At the DFT (LDA) level, a neutral In antisite on the Sb site (site 7 of 7) in InGa6Sb7 (space group P1, triclinic) (28-atom cell, chemical potentials of the pure elements) (remark: doubtful: it includes the strain energy of another functional's geometry) shows a formation enthalpy of 1.24 eV.